Task: estimate the r2SCAN+rVV10 on rescaled r2SCAN geometries result for Br bound to the Au vacancy in gold dialuminide (Fm$\bar{3}$m) (Au vacancy creation plus Br insertion beside 8 Al, chemical potentials set by Br$_{2}$ gas and pure gold) (remark: not checked against measurements).
Answer: dissolution energy neglecting zero-point vibrations 2.63 eV and zero-point-corrected dissolution energy (zero-point term from r²SCAN) 2.63 eV

Task: estimate the r2SCAN ΔSCF on r2SCAN+rVV10 geometries result for a surface Zr atom (bonded to 6 O and H; 1.3 Å below the adsorbate-free surface's top heavy atom) beside the adsorbed product of the step O-H* + SiH2Cl2 → O-SiH2Cl* + HCl on hydroxylated ($\bar{1}$11) surface of monoclinic ZrO$_{2}$ with 4.5 bridging OH groups per nm² (adsorbed at an areal density of 0.75/nm²) (remark: its lab check passed, but had no case like this; its calibration, in a metal, may not carry over; the product may have lower forms; less sure for a transition metal in a compound).
Answer: Zr 3d5/2 core ionization energy (relative to the vacuum level of the surface with no adsorbate, calibrated using one experimental peak) 186.22 eV

Q: What does r2SCAN give for a Sn dopant on a Ta site in titanium tantalum nitride TiTaN$_{2}$ (I4$_{1}$/amd) (alloy with ordered site occupancies)?
A: The Sn Bader charge is 2.19 e, the Sn site moment, m(Sn) is 0 μB, the trace of the relaxation volume tensor is 5.1 Å³ and the nearest Sn–N separation is 2.15 angstrom.

Q: What does transition-state theory on r2SCAN+rVV10 give for the reaction Si-OH + CH3OH → Si-OCH3 + H2O of one molecule with one Si-OH bond in a-SiO$_{2}$ (1 OH per 6 Si, Si$_{36}$O$_{75}$H$_{6}$ supercell) (at a representative 1.61 Å Si–O bond, with the attacked Si coordinated by 4 O, and the leaving O by 1 H and 1 Si at 122° to that bond) (remark: not checked against measurements; the glass is a bond-switching model; the highest of 2 saddles; no tunnelling or back reaction)?
A: The log₁₀ A (pre-exponential factor A in s⁻¹, with zero-point correction, 25 °C) is 12.0, the log10 of the first-order rate constant in s⁻¹ at 400 °C for a molecule adjacent to the bond is 3.0, the reaction rate per bond at 400 °C in equilibrium with a gas reservoir at 1 bar (log10 of the value in s⁻¹) is -5.2, the log₁₀ A (pre-exponential factor A in s⁻¹, with zero-point correction, 400 °C) is 12.1, the log10 of the first-order rate constant in s⁻¹ at 900 °C for a molecule adjacent to the bond is 6.9 and the reaction rate per bond at 900 °C in equilibrium with a gas reservoir at 1 bar (log10 of the value in s⁻¹) is -1.4.

Task: estimate the HSE06 ΔSCF on r2SCAN+rVV10 geometries result for a Si atom (bonded to 2 H, and to O of the surface) of intact adsorbed SiH2 on Si(100)-(2×1) with every dimer capped by one OH and one H, the OH groups aligned on one side of the row (adsorbed at an areal density of 0.85/nm²) (remark: its lab check passed, but had no case like this; the surface is metastable, as it has a lower form; at best metastable, as a reacted form is lower).
Answer: Si 2p3/2 core ionization energy (relative to the vacuum level of the surface with no adsorbate, calibrated using one experimental peak) 104.43 eV and Si 2p3/2 binding energy shift relative to the substrate peak 0.75 eV

Q: What does r2SCAN+rVV10//rev-vdW-DF2 give for dissociation of adsorbed SiH$_{3}$N(CH$_{3}$)$_{2}$ into adsorbed N(CH$_{3}$)$_{2}$ and SiH$_{3}$ on the Si-terminated (112) surface of tetragonal MoSi$_{2}$ carrying 1.8 C$_{6}$H$_{6}$ per nm² (surface cell area 1.65 nm²) (remark: the same calculation in rev-vdW-DF2 missed its lab check on clean surfaces' barriers; the barrier may be too high, as the path starts above the reactants' lowest state; the surface itself rearranges; the clean surface's cell may differ in width)?
A: The ΔE$_{TS}$ relative to the clean surface (gas-phase reference for both) is 1.15 eV.

Task: estimate the r2SCAN on HSE06 geometries result for a pair made of a Si dopant on an Al site and a C dopant on a N site in aluminium nitride (charge +1, spin 1/2, about Cs symmetry, nucleus: Al with 3 N at 1.86 to 1.87 Å and 1 C at 2.11 Å, 2.11 Å from the atom with the most spin).
Answer: ²⁷Al C$_{Q}$ 13.0 MHz and net unpaired spin inside the atomic Voronoi polyhedron 0.071 electrons

Q: What does rev-vdW-DF2 give for CH$_{3}$CHCHC(ads) → CH$_{3}$CCHC(ads) + H(ads) on the Rh(100) surface (remark: this method missed its lab check)?
A: The activation energy from the adsorbed reactant is 0.75 eV.

Task: estimate the HSE06 result for V_O–2H complex near the interface of a-La$_{2}$O$_{3}$ on a-HfO$_{2}$ (0.5 Å deep in a-HfO$_{2}$, measured from interface 1) (remark: one site in one model).
Answer: spin-only total magnetic moment of the supercell, charge state -1 1 μB and highest Hirshfeld atomic spin density, on La, q = -1 0.22 μB

Task: estimate the harmonic transition-state theory on rev-vdW-DF2 result for the reaction Pt(MeCp)(CH3)3* + O* → Pt(cyclo[C(CH2)CHCHCHCH])(CH3)3* + OH* on Pt(111) (remark: this method missed its lab check on barriers).
Answer: log10(k$_{f}$/s⁻¹) at 200 °C, per site at unit coverages 5.7, log10(k$_{f}$/s⁻¹) at 300 °C, per site at unit coverages 6.9 and log10(k$_{f}$/s⁻¹) at 400 °C, per site at unit coverages 7.7

Task: estimate the r2SCAN ΔSCF result for Hf on Al's site next to Si on Al's site in alpha-Al2O3 (R-3c) (charge 0, atom: O with 1 Si at 1.72 Å and 3 Al at 1.89 to 2.13 Å, 1.7 Å from the defect) (remark: such values missed their lab check).
Answer: O 1s core-level shift relative to the perfect crystal 0.59 eV, initial-state O 1s binding-energy shift with respect to the pristine crystal 0.87 eV and ΔE$_{B}$(O 1s) due to final-state effects (vs. the pristine host) -0.28 eV

Q: What does r2SCAN molecular dynamics give for one impact of a neutral 35 eV Ar atom on bare MgO(100) (incident along the normal, aimed at a point 0.1 Å from the highest Mg atom, on a line that passes 0.10 Å from Mg at the top and 0.09 Å from O 2.1 Å below the top, slab at 0 K, depths below the host's highest atom, negative above it) (remark: the total energy wasn't well conserved; one trajectory, not a mean)?
A: The total kinetic energy of the slab atoms after 208.3 fs is 10.31 eV.